{"formula": "fourth intermediate in the aqueous cleavage of the Si-O bond of Si(CH2SiH3)(OH)2-OSiH3 (a cluster model of a low-k film or a silane's monolayer) by HF with H3O⁺", "case": "3 further explicit waters, etchant at 1 mol/L, its parts already together, associative path; at this point: adduct", "xc": "ωB97M-V/SMD//B3LYP-D4", "Si-O Wiberg bond order (bond to the leaving group)": 0.32, "intrinsic atomic orbital charge on the central Si [e]": 1.83, "intrinsic atomic orbital charge on the leaving O [e]": -0.85, "Si-F Wiberg bond order (new bond)": 0.50}
{"formula": "the reaction SiHCH2CHCH2* → CH2CHCH2* + SiH* on Si-terminated PtSi(011) (axes b < a < c)", "xc": "harmonic transition-state theory on optB88-vdW//rev-vdW-DF2", "remark": "the same calculation in rev-vdW-DF2 missed its lab check on barriers; the saddle has no imaginary mode on a rigid slab", "log10 of the forward rate constant in s⁻¹ (200 °C)": 8.0, "log10 of the forward rate constant in s⁻¹ (300 °C)": 9.1, "log10 of the forward rate constant in s⁻¹ (400 °C)": 9.9, "log10 of the backward rate constant in s⁻¹ (300 °C, per site at unit coverages)": 11.4}
{"formula": "reaction Rh(C2H4)2(Cp)* → Rh(cyclo[CCHCHCHCH])(C2H4)2* + H* on Rh(111) precovered with 3.8 NH per nm²", "case": "slab area 1.57 × 10⁻¹⁴ cm² per cell", "xc": "optB88-vdW//rev-vdW-DF2", "remark": "the same calculation in rev-vdW-DF2 missed its lab check on clean surfaces' barriers; any barrier to entering the layer is left out", "energy of the transition state relative to the gas-phase reactant [eV]": -0.32}
{"formula": "the gas-phase dissociative electron attachment e⁻ + SiH2(OEt)2 → SiH(OEt)2⁻ + H", "xc": "ωB97M-V//ωB97X-D3(BJ)", "remark": "not checked against measurements", "thermochemical threshold energy at 0 K [eV]": 2.66}
{"formula": "the reaction Ti(N(CH3)2)3(NH3)(Cp)* → Ti(N(CH3)2)3(NH2)(Cp)* + H* on N/Ti-terminated TiN(100)", "xc": "rev-vdW-DF2", "remark": "this method puts whole depositions too far uphill", "reaction energy (each species adsorbed separately) [eV]": 0.40}
{"formula": "SiH4 adsorbed on Si-terminated C54-TiSi2(111) precovered with 8.8 Si per nm²", "case": "1.36 nm² cell", "xc": "rev-vdW-DF2", "net Bader charge on the adsorbate [e]": -0.03, "work function change on adsorption [eV]": -0.03, "highest harmonic wavenumber of the adsorbate [cm-1]": 2173}
{"formula": "O adatom on Mo(110) already carrying 7.1 C atoms/nm²", "case": "slab area 1.12 × 10⁻¹⁴ cm² per cell", "xc": "rev-vdW-DF2", "remark": "the surface itself rearranges; the layer rearranges into a lower form than its reference; the layer has a lower arrangement that the search missed; the search may have missed a lower arrangement of the layer; may include a further rebuilding of the surface", "net Bader charge on the adsorbate [e]": -1.07, "work function change on adsorption [eV]": -0.06, "highest harmonic wavenumber of the adsorbate [cm-1]": 527}
{"formula": "PH(a) → H(a) + P(a) dissociation step on the Al/Co-terminated CoAl(110) facet", "xc": "r2SCAN+rVV10//rev-vdW-DF2", "remark": "not checked against measurements; the slab's lower magnetic state isn't used", "reaction energy (each species adsorbed separately) [eV]": -0.67}
{"formula": "clean copper (111) surface", "case": "tetrakis(dimethylamido)hafnium adsorbed on a full inhibitor layer of hexafluoroacetylacetone (enol) (bound by Hhfac → C5HO2F6* + ½ H2; 2.7 per nm²), 1.48 nm² of surface per supercell", "xc": "r2SCAN+rVV10", "remark": "not checked against measurements", "molecular adsorption energy (negative if bound) [eV]": -0.64}
{"formula": "Al0.25Ga0.75N/SiO2 heterostructure formed on the polar surfaces of Al0.25Ga0.75N", "case": "N atom (bonded to 4 Al at 1.90 to 1.92 Å; 3.3 Å into the Al0.25Ga0.75N from the interface at the N face (000-1) of Al0.25Ga0.75N) in a stack", "xc": "DFT-HSE06", "remark": "one small model of the interface", "intrinsic-atomic-orbital (IAO) charge of N (ground state) [e]": -1.07}
{"formula": "m-ZrO2(-111) hydroxylated with 4.5 bridging OH nm⁻²", "case": "reaction [C4H8O]H* + MoO2Cl2 → [C4H8O]MoOCl2(OH)* at a full inhibitor layer of butanal (bound by butanal + H* → C4H9O*; 3.0 per nm²), less one molecule per cell,, 1.33 nm² of surface per supercell", "xc": "optB88-vdW//r2SCAN+rVV10", "remark": "not checked against measurements", "transition-state energy (relative to the separated reactants) [eV]": 0.05, "activation barrier (from the adsorbed state) [eV]": 2.15, "reaction energy (from the separated reactants to the adsorbed products) [eV]": -0.16}
{"formula": "gas-phase dissociative electron attachment e⁻ + SiH2(OiPr) → SiH2 + OiPr⁻", "xc": "PBE0-D3(BJ)//ωB97X-D3(BJ)", "remark": "not checked against measurements", "thermochemical threshold energy at 0 K [eV]": 2.18}
{"formula": "tetragonal Ru4 Sn6 Y1", "sg": "I-42m, No. 121", "case": "r2SCAN-relaxed structure", "xc": "HSE06 + Boltzmann transport with a constant mean free path", "remark": "the same calculation in r2SCAN missed its lab check", "apparent carrier density from the size of the mean Hall coefficient at 295 K [×10²² cm⁻³]": 1.00, "Hall mobility at 295 K per nm of mean free path [cm²/(V s)]": 1.53}
{"formula": "gaseous SiHI2", "case": "name: diiodosilyl radical", "xc": "PBE0-D3(BJ)//ωB97X-D3(BJ)", "adiabatic ionization energy [eV]": 7.45}
{"formula": "tetragonal (P42/nmc) ZrO2 with Ce on 6.25% of the cation sites", "case": "clamped to the polar phase's (111) plane at +1% biaxial strain, in its own lowest orientation, one quasi-random Zr30Ce2O64 cell", "xc": "r2SCAN+rVV10", "remark": "not checked against measurements", "mean optical permittivity": 5.21}
{"formula": "hexagonal cobalt", "sg": "P63/mmc, No. 194", "case": "isolated [2-1-10] wire in vacuum, 0.98 nm in diameter,, 18-atom repeat unit", "xc": "DFT-PBEsol", "remark": "not checked against measurements", "excess energy over the bulk crystal (0 K) [eV/atom]": 0.775, "excess energy per nominal surface area (0 K) [J/m²]": 2.95}
{"formula": "O vacancy occupied by two H in amorphous In-Zn oxide with In:Zn = 2:1", "xc": "HSE06 (relaxed in HSE06)", "remark": "a learned potential made the glass; not checked against measurements", "standard deviation over sites of the reaction energy per H of filling the vacancy from H2 gas (charge 0 when empty and 0 when filled, Fermi level at the conduction band minimum) [eV]": 0.17}
{"formula": "reaction Ta((CH3)3CN)(N(CH3)2)3(NH2)* → Ta((CH3)3CN)(N(CH3)2)3(NH)* + H* on N-terminated ε-TaN(10-11)", "xc": "r2SCAN+rVV10//rev-vdW-DF2", "remark": "the same calculation in rev-vdW-DF2 missed its lab check", "activation barrier from the adsorbed reactant [eV]": 0.81}
{"formula": "acid hydrolysis of the Al–O bond in the Al2O3 cluster model Al(OH)2(H2O)-OAl(OH)2(H2O) by aqueous H3O⁺", "case": "with 3 extra water molecules treated explicitly, 1 mol L⁻¹ etchant, via hydrolysis", "xc": "ωB97M-V/SMD//B3LYP-D4", "remark": "this method missed its lab check; the metal has fewer neighbors than in many solids, so may react far more easily than its film; the metal may hold too few waters; ωB97M-V's barriers on metals are below measured ones; forms with a further bridge, which can be much lower, were left out", "gas-phase electronic part of the Gibbs energy barrier at 25 °C [kJ/mol]": 109.8, "continuum solvation part of the Gibbs energy barrier at 25 °C [kJ/mol]": -65.9, "zero-point part of the Gibbs energy barrier at 25 °C [kJ/mol]": 2.8, "thermal enthalpy part of the Gibbs energy barrier at 25 °C [kJ/mol]": -6.4, "entropic (-TΔS) part of the Gibbs energy barrier at 25 °C [kJ/mol]": 14.7}
{"formula": "amorphous 4:2:3 indium-gallium-zinc oxide", "case": "O atom (neighbours Ga at 1.89 Å (which has 5 O), Zn at 2.08 Å (5 O), In at 2.10 Å (6 O), In at 2.26 Å (6 O)), quenched sample no. 4, free of defects, convolved with a 1 eV broadening function, energies calibrated on the observed peak of ZnO", "xc": "r2SCAN with half a core hole", "remark": "not checked against measurements; a learned potential made the glass", "peak cross-section of the O K-edge absorption (1st of 6 peaks) [Mb]": 1.13, "peak cross-section of the O K-edge absorption (2nd of 6 peaks) [Mb]": 0.68, "peak cross-section of the O K-edge absorption (3rd of 6 peaks) [Mb]": 0.79, "peak cross-section of the O K-edge absorption (4th of 6 peaks) [Mb]": 0.83, "peak cross-section of the O K-edge absorption (5th of 6 peaks) [Mb]": 0.74, "peak cross-section of the O K-edge absorption (6th of 6 peaks) [Mb]": 0.47}
{"formula": "amorphous Al2O3 surface with an OH density of 7.2 nm⁻²", "case": "bis(tert-butylimido)bis(dimethylamido)molybdenum adsorbed on a full inhibitor layer of (dimethylamino)trimethylsilane (bound by SiMe3(NMe2) + H* → SiC3H9* + C2H7N; 2.7 per nm²), less one molecule per cell,, 1.11 nm² of surface per supercell", "xc": "transition-state theory on optB88-vdW//r2SCAN+rVV10", "remark": "not checked against measurements; crowded by its periodic images; one patch of a glass that a learned potential made; the slab has a lower form; with estimated vibrations", "Arrhenius activation energy of molecular desorption (250 °C) [eV]": 1.39, "log10 of the rate constant of molecular desorption in s⁻¹ (150 °C)": 3.1, "log10 of the rate constant of molecular desorption in s⁻¹ (250 °C)": 6.3, "log10 of the rate constant of molecular desorption in s⁻¹ (350 °C)": 8.4}
{"formula": "H at an interstitial site in amorphous In-Ga-Zn oxide (In:Ga:Zn = 1:4:1 at. ratio)", "case": "structure 5, 174 atoms per cell", "xc": "DD-PBE0", "remark": "a learned potential made the glass; the activation energy is too high, to judge by measurements", "long-range migration barrier from the deepest site (charge +1) [eV]": 1.57}
{"formula": "amorphous InGaZnO4 (cooled at 270 K/ps)", "case": "O atom (bonded to 1 Ga and 3 Zn; to 1 Ga and 2 Zn without the defect; 2.46 Å from the defect) at interstitial H (charge -1; as H on metal; nearest metals Zn at 1.7 Å, Zn at 1.7 Å, Zn at 2.4 Å, Zn at 2.5 Å and Zn at 3.0 Å)", "xc": "LAK on r2SCAN geometries", "remark": "such values missed their lab check; a learned potential made the glass; usually not the lowest form at this charge", "quadrupole coupling C_Q of ¹⁷O [MHz]": -3.45}
{"formula": "tetragonal niobium phosphide", "sg": "I41md, No. 109", "case": "isolated [100] wire in vacuum, 1.21 nm in diameter,, longitudinal transport at 300 K, one 24-atom Nb12P12 unit per period", "xc": "RPBE on rescaled r2SCAN geometries", "remark": "not checked against measurements", "ballistic conductance (Fermi level shifted by -0.2 eV) [G₀]": 4.64, "ballistic conductance (Fermi level shifted by -0.1 eV) [G₀]": 5.27, "ballistic conductance (Fermi level shifted by +0.1 eV) [G₀]": 6.72, "ballistic conductance (Fermi level shifted by +0.2 eV) [G₀]": 6.72}